Calculated properties

transition-state theory on rev-vdW-DF2//r2SCAN+rVV10 (no better than guessing on published processes) predicts that the initial uptake of MoO2Cl2 after the inhibitor butylphosphonic acid (100 Pa; a full layer wherever it stays) on amorphous MoO3 with 4.1 OH per nm² (a model of molybdenum's native oxide) versus amorphous HfO2 with 6.7 OH per nm² (precursor at 10 Pa) (remark: this method missed its lab check on sticking probabilities; first steps on ideal surfaces, not a film's selectivity; one patch of a glass that a learned potential made; this approach missed its lab check on selectivity; uptake on HfO2 is rough; uptake on oxidised Mo is rough) has a lg of the uptake rate on surface-oxidised Mo relative to that on HfO2, at 250 °C of 2.5, a lg of the uptake rate on surface-oxidised Mo relative to that on HfO2, at 400 °C of 1.8 and a lg of the uptake rate on surface-oxidised Mo relative to that on HfO2, at 550 °C of 1.4.